With HSE06 on r2SCAN geometries, we obtain for decohesion between adjacent (110) planes in BaF2 (barium difluoride) [Fm-3m] (fluorite-type structure, with a stepped cut in a cell of 4.38 × 12.39 Å) (remark: not checked against measurements) a relaxed cleavage energy (sum over both faces, most stable structure found in r2SCAN) of 0.788 J/m2.
With transition-state theory on optB88-vdW//r2SCAN+rVV10, we obtain for acetic acid adsorbed on amorphous WO3, OH coverage 4.1 nm⁻² (native WOx model) (surface cell area 1.46 nm², p = 10 Pa) (remark: not checked against measurements; one patch of a glass that a learned potential made) a common logarithm of the fraction of sites occupied by the intact molecule at equilibrium at 250 °C, disregarding reactions of -2.6.
With r2SCAN + Kubo-Greenwood on PBEsol geometries, we obtain for randomly distributed Ge_Si substitutional defects in TiSi2 (titanium disilicide) [Fddd] (concentration 18% on the silicon sublattice, 11.9 per 100 sites overall, frozen ions, orientationally averaged) (remark: not checked against measurements; over 15% unsure, as the sampled cells differ; the extrapolation to zero broadening is over 20% unsure; may be somewhat high, as the method gives the perfect crystal a resistivity too) a residual resistivity ρ0 of 4.2 micro-ohm cm and a residual electrical resistivity normalized by defect concentration of 0.35 μΩ cm per % of sites.
Calculations on one CO2 molecule in a-C:H (36 at.% H, C96H54) (lowest-energy site in one cell, centered 2.25 Å from the nearest atom of the pristine glass, shortest contact O–H 2.31 Å) with r2SCAN on r2SCAN+rVV10 geometries (remark: not checked against measurements; the glass is a bond-switching model; for the intact gas, which may also react with the glass) yield a solution energy E_sol (gas-phase reference, negative = bound) of 0.09 eV.
Calculations on the splitting of the silicon–hydrogen bond of Si(SiH3)(SnH3)(OH)–H (a cluster mimicking SiGeSn) by the OH⁻ anion in water (3 additional explicit H₂O, etchant at 1 mol L⁻¹, alternative pathway (associative) rather than the lowest found) with LC-ωPBE-D3(BJ)/SMD//B3LYP-D4 (remark: this method missed its lab check) yield a Gibbs free energy of activation ΔG‡ at 25 °C for the greatest climb from the reactants or any previously reached minimum of 64.1 kJ/mol.
With RPBE on rescaled r2SCAN geometries, we obtain for H diffusing interstitially in HfC (hafnium monocarbide) [Fm-3m] (remark: not checked against measurements) a 3D migration energy barrier Em without zero-point correction of 0.64 eV and a 3D diffusion barrier with r2SCAN zero-point correction of 0.48 eV.
Calculations on an Er dopant on a Si site in 3C-carborundum with DD-RSH-CAM (remark: this method missed its lab check on levels) yield a FWHM at 300 K of the luminescence from electron capture by a centre of charge 0 of 0.49 eV.
With HSE06 hybrid DFT, we obtain for H_i near the a-Al2O3/a-In3GaZn2O8 interface (host a-In3GaZn2O8, depth from interface 1: 2.8 Å, bonded neighbors: 1 O at q = +1, 1 In and 1 Zn at q = -1) (remark: one site in one model; one charge is only metastable; its depth differs with its charge; this method missed its lab check) a defect level (+1/0) above EV of a-In3GaZn2O8 of 5.01 eV, an EC − Et (+1/0, a-In3GaZn2O8) of -2.75 eV, a defect level (+1/0) above EV of a-Al2O3 of 4.86 eV and an EC − Et (+1/0, a-Al2O3) of 0.58 eV.
Calculations on wurtzite Al0.75Sc0.25N containing 8.33 at.% yttrium relative to total cations ((0001) film, in-plane biaxial strain -2%, a single quasi-random Al32Sc12Y4N48 configuration, best (lowest) unconstrained path found for reversing P in 48 f.u.) with r2SCAN+rVV10 yield a transition-state cell volume normalized per cation site of 23.57 Å3, a (c/a)_TS of 1.634 and a computed E_gap (at the transition state) of 3.45 eV.
Calculations on interstitial F in a metal/insulator/metal stack of amorphous SiO2 between Ru(0001) electrodes, with 1.1 more O per nm² (1.7 Å from the outermost atomic plane of the electrode at interface 1, 10.5×10¹³ cm⁻²) with HSE06 hybrid DFT (remark: one site in one model; run without spin; only its sign was checked against measurements) yield a change in n-type Schottky barrier height, ΔSBH_n (positive with rising EWF) of 0.14 eV.
Calculations on a free-standing (010) film of 8 cation layers cut from polar orthorhombic (Pca21) Hf0.5Zr0.5O2 (polar axis c, Hf and Zr in alternate planes, with 2 H2O taken up on each face per 27 Å² cell) with r2SCAN on r2SCAN+rVV10 geometries (remark: not checked against measurements; sensitive to the arrangement of H) yield a magnitude of the vacuum-level step across the film of 0.00 eV.
Calculations on the reaction PH3 → PH2* + H* (opening one of the surface's Si-Si bonds) on Cl-passivated Si(100)-2×1 with each dimer atom bonded to one Cl (1.18 nm² supercell) with HSE06-D3(BJ)//r2SCAN+rVV10 (remark: r2SCAN+rVV10 missed its lab check on barriers) yield an ETS − EIS, with the adsorbed state as initial state (IS) of 1.73 eV and a transition-state energy referenced to the reactants at infinite separation of 1.55 eV.
Calculations on one La atom incorporated in the a-SiC:H network with 42% H (defect charge +1, ensemble average over cells) with r2SCAN+rVV10 on r2SCAN geometries (remark: not checked against measurements; the glass is a bond-switching model; a lower path may be missing) yield an effective migration barrier over 10 Å, measured from the lowest site of 2.95 eV.
Calculations on an O atom (bonded to 2 In and 2 Zn; 3.88 Å from the defect) at interstitial H (charge +1; as a hydroxyl; nearest metals Zn at 2.3 Å, Ga at 2.4 Å, Ga at 2.7 Å, Zn at 2.9 Å and Zn at 3.1 Å) in amorphous oxide with a metal composition of In:Ga:Zn = 1:1:2 with LAK on r2SCAN geometries (remark: such values missed their lab check; a learned potential made the glass; includes a lasting rearrangement of the glass) yield a C_Q(¹⁷O) of -1.63 MHz.
Calculations on F absorbed interstitially just under the Si-terminated CoSi2(111) surface (energetically most favourable site up to 2.58 Å into the slab, at 2.0 F atoms per square nanometre) with r2SCAN+rVV10 on rescaled rev-vdW-DF2 geometries (remark: the same calculation in rev-vdW-DF2 missed its lab check on pure metals; the thin clean slab is slightly more stable with its upper planes slid) yield a ΔE_abs = E(host + F) + ½ E(H2, gas) − E(host) − E(HF, gas) of 2.50 eV and an energy referenced to fluorine adsorbed on the surface of 3.76 eV.
Calculations on the reaction MoCl5 → MoCl4* + Cl* at a full inhibitor layer of trimethoxy(propyl)silane (bound by Si(nPr)(OMe)3 → SiC6H15O3* + ½ H2; 1.8 per nm²) on Pt(111) (clean surface) (1.67 nm² supercell) with r2SCAN+rVV10 (remark: the inhibitors move aside, over an unknown barrier) yield a partial charge of the reacting Mo atom at the transition state from Bader analysis of 1.65 e and a partial charge of the reacting Cl atom at the transition state from Bader analysis of -0.42 e.
With PBEsol (partly with r2SCAN force constants) + T-matrix and Boltzmann transport, we obtain for interstitial Fe in zinc-blende Ge0.5Si0.5 [F-43m] (RTA solution at 300 K, ordered approximant, uncharged defects at 1 x 10^20/cm3, 2 unpaired e⁻ per defect) (remark: the same calculation in r2SCAN missed its lab check; leaves out scattering by the defect's spin or reorientation; from a small supercell, whose images affect the defect strongly; the real, disordered material conducts heat much less well) a ν at 50% cumulative κL of 1.6 THz and a mean free path below which phonons carry 50% of the heat of 800 nm.
Calculations on As on Hf's site in HfSiO4 [I41/amd] (with the pure elements as reservoirs) with HSE06 hybrid DFT (remark: a hybrid suits this metal reservoir poorly; not checked against measurements) yield a formation energy in the -3 charge state with the Fermi level at the valence band maximum of 25.91 eV.
With PBE0-D3(BJ)//ωB97X-D3(BJ), we obtain for the gas-phase dissociative electron attachment e⁻ + AsO2Cl → AsO2⁻ + Cl (remark: not checked against measurements) an Eth (thermochemical, 0 K) of -0.77 eV.
With LAK on r2SCAN geometries, we obtain for an O atom (bonded to 2 In and 2 Zn; 3.34 Å from the defect) at an O vacancy (charge +2; the missing O was bonded to 1 In, 1 Ga and 1 Zn; nearest metals In at 1.7 Å, Zn at 2.1 Å, Zn at 3.0 Å, Ga at 3.1 Å and Ga at 3.4 Å) in amorphous InGaZnO4 (remark: such values missed their lab check; a learned potential made the glass; includes a lasting rearrangement of the glass) a C_Q(¹⁷O) of 3.05 MHz.
With vdW-DF2, we obtain for Ta(NtBu)(NEt2)3 adsorbed on TiN(111), with a full layer of O in the places of the next N, and H on one O in three (coverage 0.62 per nm², reacted: TaC16H40N4 (with H from the surface, unbound)) (remark: not checked against measurements; an idealized termination; other products may be lower) a reactive chemisorption energy, gas-phase reference (negative = exothermic) of -1.68 eV.
Calculations on interstitial H in IrSi [Pnma] (under 1 bar of H2, if no compound forms) with r2SCAN meta-GGA (remark: not checked against measurements) yield a log₁₀ ceq (dissolved H atoms per host atom, T = 100 °C) of -11.2, a log₁₀ ceq (dissolved H atoms per host atom, T = 400 °C) of -7.6 and a log₁₀ ceq (dissolved H atoms per host atom, T = 800 °C) of -5.9.
Calculations on H3PO4-induced Si–O bond scission of the SiF3-OB(OH)3⁻ anion, a cluster model for borosilicate glass, in water (associative pathway, 3 additional explicit waters, etchant concentration 1 mol/L) with LC-ωPBE-D3(BJ)/SMD//B3LYP-D4 (remark: this method missed its lab check) yield a Gibbs free energy of activation ΔG‡ at 25 °C for the greatest climb from the reactants or any previously reached minimum of 27.4 kJ/mol and a common logarithm of the transition-state theory (TST) rate per bond per second in 1 molar etchant at 25 °C of 8.0.
Calculations on SiH4(a) → SiH3(a) + H(a) on the Mo(110) surface with a preadsorbed fluorine density of 7.1 atoms/nm² (surface cell area 1.12 nm²) with harmonic transition-state theory on r2SCAN+rVV10//rev-vdW-DF2 (remark: the same calculation in rev-vdW-DF2 missed its lab check on clean surfaces' barriers; the layer rearranges into a higher form than its reference, and a lower one may exist; an adsorbed state may be short-lived; it may split as it lands) yield a 200 °C forward rate constant, log10(k/s⁻¹) of 12.8, a 300 °C forward rate constant, log10(k/s⁻¹) of 12.8 and a 400 °C forward rate constant, log10(k/s⁻¹) of 12.8.
With LAK + defect scattering theory, we obtain for Al on Si's site in VSi2 [P6222] (remark: not checked against measurements; only the initial slope, as a whole at.% may add far less) a direction-averaged residual resistivity per atomic percent in the dilute limit of 9.72 μΩ cm per at.%.
With rev-vdW-DF2, we obtain for an ordered monolayer of the thiol C8H18S (R-SH → RS* + H*, R = octyl, H* on a surface anion) on adsorbate-free monoclinic HfO2(-111) surface (remark: this kind of calculation missed its lab check; at one density or more, protons moved, so the layer isn't quite the equation's product) a packing density with the lower energy per molecule (2.29 vs. 4.58) of 2.29 molecules/nm².
Calculations on boron-doped GaN, hexagonal BN-like polymorph with planarity enforced, 4.17% cation-site doping (film constrained in plane to the (0001) net of the wurtzite phase, equibiaxial strain -3%, alloy modeled by one Ga46B2N48 SQS) with r2SCAN+rVV10 yield an ECN of Ga of 3.2, a mean bond distance of Ga to its bonded neighbours of 1.851 Å, an ECN of B of 3.0, a mean bond distance of B to its bonded neighbours of 1.468 Å, an ECN of N of 2.9 and a mean bond distance of N to its bonded neighbours of 1.804 Å.
With BEEF-vdW on rev-vdW-DF2 geometries, we obtain for an ordered monolayer of the thiol C12H10S (R-SH → RS* + ½ H2, R = biphenyl-4-yl) on adsorbate-free Au(111) surface (3.92 molecules/nm², 2 per cell) (remark: not checked against measurements; without the herringbone reconstruction) a work function of the bare surface of 5.39 eV.
With HISS, we obtain for an Os dopant on a Zr site in monoclinic zirconium oxide (spin magnetic moments of 3 and 2 μB in charge states +1 and 0, respectively) (remark: from an extrapolated curve; such barriers missed their lab check, and real ones can be far lower) a classical thermal barrier for electron capture from the 1D configuration-coordinate model, starting charge state +1 of 1.32 eV.
With rev-vdW-DF2, we obtain for an in-layer molybdenum interstitial in freestanding single-layer 2H-MoS2 biaxially stretched by 4% a stable defect charge q (EF = midgap) of 0.00 e.
Calculations on the gas-phase reaction GeH(NMe2)3 → GeH(NMe2)2 + NMe2 with a collision-limit estimate on PBE0-D3(BJ) (remark: not checked against measurements) yield an upper-limit estimate of log10(k∞ / s⁻¹) at T = 200 °C of -11.1, an upper-limit estimate of log10(k∞ / s⁻¹) at T = 300 °C of -5.5 and an upper-limit estimate of log10(k∞ / s⁻¹) at T = 400 °C of -1.7.
Calculations on ring cleavage of surface-bound cyclo[CCHCHCHCH] to give the open-chain species CHCHCHCHC* on Ni(111) with rev-vdW-DF2 yield a TS bond distance of the cleaving C–C bond of 1.92 Å, an imaginary frequency of the transition state (magnitude, rigid slab) of 355 cm⁻¹, a net atomic Bader charges summed over the adsorbate in the transition state of -0.70 e and a ZPE(TS) − ZPE(reactant state) of -0.06 eV.